According to transition-state theory on rev-vdW-DF2//r2SCAN+rVV10, the reaction HfCp2Cl2 → C10H9Cl2Hf* + H* (by C-H scission; HfCp2Cl2 = dichlorobis(cyclopentadienyl)hafnium) on clean (111) facet of Pt (1.07 nm² surface unit cell, gas-phase pressure of 10 Pa) (remark: this method missed its lab check on sticking probabilities; a lower path may exist; a lower, reacted state exists; its electronic state is in doubt; with estimated vibrations) has a Arrhenius activation energy of the reaction from the adsorbed state (250 °C) of 0.34 eV, a log10 of the rate constant of the reaction from the adsorbed state in s⁻¹ (250 °C) of 9.0, a log10 of the reverse rate constant in s⁻¹ (250 °C) of 6.8 and a log10 of the reaction probability per collision (250 °C) of 0.0.
According to r2SCAN+rVV10, Ta5 on S-deficient monolayer MoS₂ (freestanding, one S vacancy per 16 top S sites) (remark: this method missed its lab check; reactions weren't searched for, so a lower one may exist) has an energy of a form that breaks surface bonds, relative to the lowest intact form of -3.06 eV.
According to r2SCAN+rVV10, Fe on the Cd site (FeCd) in wurtzite CdSe (space group P6₃mc) has a unpaired electrons (charge +1) of 5, a unpaired electrons (charge 0) of 4, a local moment on the Fe atom (charge +1, in its PAW sphere) of 3.71 μB and a local moment on the Fe atom (charge 0, in its PAW sphere) of 3.44 μB.
According to r2SCAN-D4/SMD//B3LYP-D4 with no outer waters, the aqueous equilibrium [B(OH)4]⁻ + C2H4O2 ⇌ [B(C2H3O2)(OH)3]⁻ + H2O (ligand, in any protonation state: acetate) (remark: not checked against measurements, and ωB97M-V/SMD's mean absolute error on binding constants is 8.1 log units) has a log10 of the equilibrium constant at 25 °C of 3.3.
According to rev-vdW-DF2//r2SCAN+rVV10, the reaction HF(g) → F(surface) + 1/2 H2(g) on F adsorbed on clean Mo(110), coverage 10.7 nm⁻² (0.84 nm² surface cell) (remark: r2SCAN+rVV10 missed its lab check) has a mean reaction energy (from zero up to this coverage) of -1.31 eV.
According to hybrid DFT (HSE06), In on Hf's site next to a vacancy of O in monoclinic HfO2 (space group P21/c) (charge +2, spin 1/2, on the O site with 3 Hf at a mean 2.08 Å, about C1 symmetry, nucleus: O with 2 Hf at 2.03 to 2.16 Å and 1 In at 2.12 Å, 2.67 Å from the atom with the most spin) has an isotropic ¹⁷O hyperfine coupling a of -10.8 MHz, an axial ¹⁷O hyperfine coupling b (A∥ = a + 2b) of -10.8 MHz, a quadrupole coupling eQVzz/h of ¹⁷O of -3.13 MHz, a field-gradient asymmetry η of 0.74, a net spin on the atom (in its Voronoi cell) of 0.059 electrons and a net s spin on the atom (in its PAW sphere) of 0.002 electrons.
According to RPBE ΔSCF on r2SCAN+rVV10 geometries, an F atom (bonded to N; one of 3 alike) of intact adsorbed NF3 on (2×2)-O_fcc/Ir(111) at θ_O = 0.25 (θ = 0.98 nm⁻²) (remark: its lab check passed, but had no case like this; at best metastable, as a reacted form is lower) has a core-level F 1s binding energy (from the Fermi level, calibrated to one measured line) of 685.77 eV.
According to DFT (r2SCAN), an O atom (neighbours Ga at 1.88 Å (which has 4 O), Ga at 1.91 Å (5 O), Ga at 2.01 Å (5 O); 2.56 Å from the defect) at an O vacancy (charge +1; the missing O was bonded to 3 Ga; nearest metals Ga at 1.7 Å, Ga at 2.0 Å, Ga at 2.8 Å, Ga at 3.1 Å and Ga at 3.4 Å) in am-Ga₂O₃ (remark: a learned potential made the glass; it may ionize in a larger cell; this form is never the stable one in HSE06) has a net s spin on the atom (in its PAW sphere) of 0.021 electrons and a net p spin on the atom (in its PAW sphere) of 0.051 electrons.
According to PBEsol ΔSCF on r2SCAN+rVV10 geometries, a Cl atom (no bond to the surface; accepting 2 H bonds from N, accepting an H bond from O) of reacted HCl (split into Cl (with no bond to the surface) and H (on N)) on amorphous Si2N2O with 1.7 NH2, 3.4 OH and 3.4 NH per nm² (θ = 0.85 nm⁻²) (remark: its lab check passed, but had no case like this; one small patch, and a learned potential made the glass; the surface is metastable, as it has a lower form; other products may be lower) has a core-level Cl 2p3/2 binding energy (from the vacuum level of the adsorbate-free surface, calibrated to one measured line) of 202.08 eV.
According to PBE0-D3(BJ), gaseous CH3CH2CH2N(CH3)CH3 has a dipole moment of 0.48 D, a HOMO energy of -6.15 eV, a computed HOMO-LUMO gap of 5.99 eV, a zero-point energy of 466.0 kJ/mol and a standard entropy at 298 K of 360 J/(mol K).
At the DFT (r2SCAN) level, chlorine interstitial (Cl_i) in amorphous In-Ga oxide with In:Ga = 1:1 (charge -1, as a chloride ion, with Cl bonded to In at 2.47 Å, In at 2.80 Å) (remark: a learned potential made the glass) shows a highest harmonic wavenumber of the defect's atoms, with the host held of 272 cm-1 and a Bader charge of that Cl of -0.65 e.
At the LC-ωPBE-D3(BJ)/SMD//B3LYP-D4 level, SiGe oxide etching by HF₂⁻(aq) (cluster Ge(OH)₃-OSi(OH)₃, Ge-O bond broken) (3 additional explicit water molecules, 1 M etchant, associative pathway, not the lowest path found) (remark: this method missed its lab check; the vibrations don't confirm a saddle) shows a Gibbs energy barrier at 25 °C (largest rise from the reactants or any minimum reached first) of 35.6 kJ/mol.